{"formula": "the gas-phase dissociation TaClBr2 → TaClBr + Br", "xc": "CCSD(T)//ωB97X-D3(BJ)", "remark": "not checked against measurements; a ground state's spin is unsure", "D_0 [eV]": 3.99}